DFT results

r2SCAN-D4/SMD//B3LYP-D4 run on OH⁻ attack on a Ge(SiH3)(OH)2-SiH3 cluster representing SiGe with Ge–Si bond rupture in aqueous medium, no extra explicit waters, [etchant] = 1 mol/L, by an associative mechanism (remark: this method missed its lab check; with so few waters the separated reactants lie too high, so the etchant seems too reactive) finished: G(product complex) − G(separated reactants) at 25 °C = -54.2 kJ/mol
ωB97M-V/SMD//B3LYP-D4 run on aqueous cleavage of the Ge-O bond of Ge(OH)3-OSiH3 (a cluster model of SiGe's oxide) by oxalic acid, associative attack at 1 molar etchant, with 3 more water molecules included explicitly (remark: this method missed its lab check) finished: G(product complex) − G(separated reactants) at 25 °C = 20.6 kJ/mol
LC-ωPBE-D3(BJ)/SMD//B3LYP-D4 run on H3PO4 attack on a SiF3-OSiF3 cluster representing SiO2 with Si–O bond rupture in aqueous medium, associative attack at 1 molar etchant, with 3 more water molecules included explicitly (remark: this method missed its lab check) finished: G(product complex) − G(separated reactants) at 25 °C = 14.8 kJ/mol
r2SCAN-D4/SMD//B3LYP-D4 run on aqueous Hf(OH)3-OHf(OH)3 + H2O2 reaction (Hf–O cleaved, etchant O–O bond preserved, HfO2 cluster model), 3 additional explicit waters, etchant concentration 1 mol/L, via initial coordination of the entering group to the metal (remark: this method missed its lab check; includes the metal's uptake of water; the metal may hold too few waters; forms with a further bridge, which can be much lower, were left out) finished: G(product complex) − G(separated reactants) at 25 °C = -92.7 kJ/mol
PBE0-D3(BJ)/SMD//B3LYP-D4 run on acidic Si-O hydrolysis of Si(OH)3-OAl(OH)2(H2O) (Al silicate cluster) with H3O⁺(aq), associative attack at 1 molar etchant, with 3 more water molecules included explicitly (remark: this method missed its lab check; includes the metal's uptake of water; the metal may hold too few waters; forms with a further bridge, which can be much lower, were left out) finished: G(product complex) − G(separated reactants) at 25 °C = 7.0 kJ/mol
PBE0-D3(BJ)/SMD//B3LYP-D4 run on Si-Ge bond breaking by H2O in the water-solvated Si(OH)2F-GeH3 cluster model of SiGe, extra explicit H2O: 3, medium: pure water, mechanism: associative (remark: this method missed its lab check) finished: G(product complex) − G(separated reactants) at 25 °C = -80.2 kJ/mol
r2SCAN-D4/SMD//B3LYP-D4 run on the aqueous cleavage of the Si-N bond of SiF3-NHSiH3 (a cluster model of silicon nitride) by HF2⁻, 2 further explicit waters, etchant at 1 mol/L, associative path (remark: this method missed its lab check) finished: G(product complex) − G(separated reactants) at 25 °C = -75.2 kJ/mol
PBE0-D3(BJ)/SMD//B3LYP-D4 run on the aqueous cleavage of the Si-N bond of SiF3-N(SiH3)2 (a cluster model of silicon nitride) by water, no further explicit waters, etchant at 1 mol/L, associative path (remark: this method missed its lab check) finished: G(product complex) − G(separated reactants) at 25 °C = -14.6 kJ/mol